r²SCAN predicts that vanadium platinum boride (VPtB) (space group Cmcm) has a DOS within ~0.2 eV of E_F of 0.565 states/eV per atom.
HISS predicts that the (110) surface of V4WIr5 (space group P4/mmm) (5.8 Å film) has a DOS within ~0.2 eV of E_F of 0.745 states/eV per atom.
rev-vdW-DF2 gives a sheet of Lu2CAt2 (space group P-3m1) (3 layers) a DOS within ~0.2 eV of E_F of 0.102 states/eV per atom.
r²SCAN predicts that a (10-11) slab of scandium sulfide (Sc4S) (space group R-3m) (11.7-Å-thick slab) has a DOS within ~0.2 eV of E_F of 1.069 states/eV per atom.
HSE gives a (110) thin film of intermetallic ZrTiCu (~9 Å thick) a DOS within ~0.2 eV of E_F of 1.040 states/eV per atom.
r²SCAN+rVV10 predicts that the (100) surface of Mo2CoB2 (space group Immm) (9.4 Å film) has a DOS within ~0.2 eV of E_F of 0.548 states/eV per atom.
GGA-PBEsol predicts that a (100) slab of intermetallic Pt2NiCu3 (space group C2/m) (11.7-Å-thick slab) (remark: doubtful: the average over energy may be far from the value at the Fermi level itself, and can even change the other way) has a DOS within ~0.2 eV of E_F of 0.739 states/eV per atom.
HSE predicts that a (100) film of LaIrGeN (about 10 Å thick (on the ordered crystal's own axes), with Co for the outermost Ir) (remark: doubtful: the cells may be in different spin or electronic states, so their differences needn't come from the stated change) has a DOS within ~0.2 eV of E_F of 0.199 states/eV per atom, a spin polarisation in the vicinity of the Fermi level of 18.56 % and a largest atomic spin magnetic moment of 1.470 Bohr magnetons.
HSE12s predicts that a (001) slab of scandium zirconium nitride (Sc2ZrN3) (space group Immm) (4.8-Å-thick slab) has a DOS within ~0.2 eV of E_F of 0.271 states/eV per atom.
rev-vdW-DF2 predicts that CsCl-type CaHg (space group Pm-3m) has a DOS within ~0.2 eV of E_F of 0.608 states/eV per atom and a mean magnitude of the group velocity on the Fermi surface of 7.540 10⁵ m/s.
GGA-PBEsol gives a (100) slab of strontium palladium indium silicide (SrPd2InSi) (space group P4/nmm) (8.7-Å-thick slab) a DOS within ~0.2 eV of E_F of 0.673 states/eV per atom.
GGA-PBEsol predicts that a (10-10) slab of intermetallic Mg3Ir2RhGa3 (space group P-62m) (18.8-Å-thick slab) has a DOS within ~0.2 eV of E_F of 0.396 states/eV per atom.
r²SCAN predicts that a (010) slab of scandium hafnium palladium germanide (Sc2HfPd3Ge3) (space group Amm2) (17.4-Å-thick slab) has a DOS within ~0.2 eV of E_F of 0.528 states/eV per atom.
r²SCAN+SOC gives a (001) slab of intermetallic AgAl3 (space group P4/nmm) (15.8-Å-thick slab) a DOS within ~0.2 eV of E_F of 0.345 states/eV per atom.
r²SCAN gives Mn2Ga2Si (space group P-3m1) a DOS within ~0.2 eV of E_F of 0.469 states/eV per atom, a spin polarisation in the vicinity of the Fermi level of -42.79 % and a largest atomic spin magnetic moment of 2.584 Bohr magnetons.
r²SCAN gives a (010) slab of marcasite-type PtBi2 (10.2-Å-thick slab) a DOS within ~0.2 eV of E_F of 0.466 states/eV per atom.